Calculated properties

HSE06+D3(BJ) gives AlInO3 in Cmc21 an E_f of -2.32 eV/atom.
MACE-MPA-0 (machine-learned potential) predicts that Cd4RbP2Sb in R-3m has an E_f of -0.19 eV/atom.
optB86b-vdW gives SnLi2RbCsSe4 in P2 (remark: doubtful: it includes the strain energy of another functional's geometry) an E_f of -1.06 eV/atom.
PET-MAD-S 1.6 (machine-learned potential) predicts that Pd3VTi4 in P4/mmm has an E_f of -0.41 eV/atom.
r2SCAN+D3(BJ)-ATM gives La3Si2N3O4 in I-4m2 (remark: doubtful: it includes the strain energy of another functional's geometry) an E_f of -2.48 eV/atom.
LDA gives Al2Ga2BSb5 in R3m an E_f of 0.08 eV/atom.
LDA predicts that Ni4RhTa in F-43m (remark: doubtful: it includes the strain energy of another functional's geometry) has an E_f of -0.32 eV/atom.
AM05 predicts that CdAuNaS2 in P3m1 has an E_f of -0.49 eV/atom.